Computed values

formula; symmetry; system; functional; remark; result
double vacancy of adjoining Mo and Se sites in an unsupported 2H-phase MoSe2 monolayer; -; -; r²SCAN+rVV10; not checked against measurements; pair binding energy for neutral pair from neutral constituents (positive = bound) 1.99 eV
complex of Fe_W and a nearby H adatom in unsupported monolayer 2H-WSe2; -; -; HSE06; "the same atoms are lower as another defect; not checked against measurements"; pair binding energy for neutral pair from neutral constituents (positive = bound) 1.44 eV
Cl on S's site beside Cl on S's site in the same plane in free-standing monolayer 2H-WS2; -; -; rev-vdW-DF2; not checked against measurements; pair binding energy for neutral pair from neutral constituents (positive = bound) 0.45 eV
C on B's site beside an adatom of H in free-standing monolayer h-BN; -; -; r²SCAN+rVV10; not checked against measurements; pair binding energy for neutral pair from neutral constituents (positive = bound) 3.51 eV
P on S's site beside a vacancy of S in the same plane in free-standing monolayer 2H-MoS2; -; -; r²SCAN+rVV10; not checked against measurements; pair binding energy for neutral pair from neutral constituents (positive = bound) 0.13 eV
monoclinic AlAu; P21/m; Au–vacancy pair on the Al sublattice, unit cell angle β = 92°; RPBE; not checked against measurements; pair binding energy for Al vacancy and Au on Al's site (positive = bound) 0.07 eV
orthorhombic Al3Ni5; Cmmm; Al–vacancy pair on the Ni sublattice, axes labelled so that a is shorter than b; RPBE; not checked against measurements; pair binding energy for Ni vacancy and Al on Ni's site (positive = bound) 0.05 eV